Y3Rh2PdIn3 (space group P-62m) / r2SCAN meta-GGA / elastic constant (C11) 139 GPa / elastic constant (C12) 87.5 GPa / elastic constant (C13) 87.5 GPa / elastic constant (C33) 124 GPa / elastic constant (C44) 49.5 GPa
TaMo (space group Cmmm) / r2SCAN meta-GGA / absorption of a small sphere in water (400 to 700 nm) 11 μm²/μm³ / absorption of a small sphere in water (700 to 1350 nm) 4.2 μm²/μm³
Fe2SnCl8 (space group C2/m) / r²SCAN+U+rVV10 / net magnetic moment 0.00 μB/atom
Cd2Ta2O7 (space group Fd-3m) / HSE06 hybrid DFT / calculated band gap 3.64 eV; vs experimental value: band gap 3.35 eV
GeVO(PO4) (space group P-1) / r²SCAN+U / formation energy -2.25 eV/atom
Na2AuInI6 (space group R3) / r²SCAN+rVV10 / mean Bader basin volume (Na) 10.1 Å³ / mean Bader basin volume (Au) 31.2 Å³ / mean Bader basin volume (In) 18.2 Å³ / mean Bader basin volume (I) 48.1 Å³
Cu2U3Se7 (space group P63) / r2SCAN meta-GGA / electron mass (in the ab plane) 8.8 m_e / electron mass (along c) 5.9 m_e
Mg5Ni6In (space group Cmmm) / r2SCAN meta-GGA / electrons per atom (filled shells, Ni 3d) 9.1 / band centre from the Fermi level (filled shells, Ni 3d) -1.79 eV / electrons per atom (filled shells, In 5s) 1.4 / band centre from the Fermi level (filled shells, In 5s) -6.60 eV / electrons per atom (filled shells, In 5p) 3.1 / band centre from the Fermi level (filled shells, In 5p) -3.50 eV